DFT (PBEsol) run on Mg diffusion in bulk hcp Ru (remark: the same calculation in r2SCAN missed its lab check) finished: activation energy including any defect formation = 5.16 eV
DFT (PBEsol) run on Si diffusion along the Σ13 (510)[001] symmetric tilt grain boundary in bcc W (remark: the same calculation in r2SCAN missed its lab check) finished: activation energy including any defect formation (along [001]) = 3.49 eV